{"compound": "Li2PbGeS3Se", "space_group": "Cm", "method": "SevenNet-0 (machine-learned potential)", "formation energy [eV per atom]": -0.79}
{"compound": "ordered In0.6Ga0.4P0.8Sb0.2", "space_group": "Cm", "method": "r2SCAN+D3(BJ)-ATM", "remark": "doubtful: it includes the strain energy of another functional's geometry", "formation energy [eV per atom]": -0.35}
{"compound": "Ru1 Sn2", "space_group": "I4/mcm", "method": "HSE", "remark": "doubtful: it includes the strain energy of another functional's geometry", "formation energy [eV per atom]": -0.20}
{"compound": "ScSbSe3", "space_group": "R3m", "system": "sheet, 1 layer", "method": "r2SCAN+rVV10", "formation energy [eV per atom]": -1.04}
{"compound": "Ge2 Sn1", "space_group": "Imma", "method": "OFR2", "remark": "doubtful: it includes the strain energy of another functional's geometry", "formation energy [eV per atom]": 0.05}
{"compound": "Al10 Cu1 Pt1 W4", "space_group": "I4/mmm", "method": "BLYP", "remark": "doubtful: it includes the strain energy of another functional's geometry", "formation energy [eV per atom]": -0.14}
{"compound": "AgPbSeF", "space_group": "P4/nmm", "method": "r2SCAN+SOC", "remark": "doubtful: it includes the strain energy of another functional's geometry", "formation energy [eV per atom]": -1.09}
{"compound": "In4 Mg1 Pt1", "space_group": "I4/mcm", "method": "r²SCAN", "remark": "doubtful: it includes the strain energy of another functional's geometry", "formation energy [eV per atom]": -0.36}
{"compound": "Co1 Cu1 Ni3 Pt3", "space_group": "C2", "method": "MACE-MPA-0 (machine-learned potential)", "formation energy [eV per atom]": -0.08}
{"compound": "Mg6ZrSc7", "space_group": "Amm2", "method": "r²SCAN", "formation energy [eV per atom]": -0.04}
{"compound": "O8 Sc2 V3", "space_group": "C2/m", "method": "r²SCAN", "formation energy [eV per atom]": -3.12}
{"compound": "YZr5N6", "space_group": "C2/m", "method": "PET-OMat-S (machine-learned potential)", "formation energy [eV per atom]": -1.81}
{"compound": "Fe2 Pd1 Pt1", "space_group": "P4/mmm", "method": "PET-OMat-S (machine-learned potential)", "formation energy [eV per atom]": -0.14}
{"compound": "ordered Zn0.1Cd0.1Hg0.8S0.4Se0.6", "space_group": "C222", "method": "r²SCAN", "remark": "doubtful", "formation energy [eV per atom]": -0.35}
{"compound": "Pd3 Pt1 Se4 Te4", "space_group": "Cm", "method": "PET-MAD-S 1.6 (machine-learned potential)", "remark": "doubtful: it includes the strain energy of another functional's geometry", "formation energy [eV per atom]": -0.36}
{"compound": "AgHg2GaSe4", "space_group": "Ama2", "method": "r²SCAN", "formation energy [eV per atom]": -0.38}
{"compound": "Mn3 Re1 Si4 Sr4", "space_group": "I-42m", "method": "N12", "formation energy [eV per atom]": -0.29}
{"compound": "Ba1 Ru1 Y3", "space_group": "P63/mmc", "method": "HSE", "remark": "doubtful: it includes the strain energy of another functional's geometry", "formation energy [eV per atom]": -0.25}
{"compound": "Pd3C", "space_group": "R-3c", "method": "r2SCAN+rVV10", "remark": "doubtful: it includes the strain energy of another functional's geometry", "formation energy [eV per atom]": 0.14}
{"compound": "ordered Bi2S0.5TeSe1.5", "space_group": "Cm", "method": "r2SCAN+D3(BJ)", "formation energy [eV per atom]": -0.36}
{"compound": "H1 K1 O1", "space_group": "P21/c", "method": "r²SCAN", "formation energy [eV per atom]": -1.44, "expt.": "H1 K1 O1 (orthorhombic): formation enthalpy = -425 kJ/mol, or -1.47 eV/atom"}
{"compound": "ordered Al0.25In0.75O", "space_group": "Amm2", "method": "MACE-MPA-0+D3(BJ) (machine-learned potential)", "formation energy [eV per atom]": -1.73}
{"compound": "Ag1 Cu2 Mg1", "space_group": "I-4m2", "method": "MACE-MPA-0 (machine-learned potential)", "formation energy [eV per atom]": -0.05}
{"compound": "Cl6 In1 Mg1 V1", "space_group": "P312", "method": "GGA-PBEsol", "formation energy [eV per atom]": -1.39}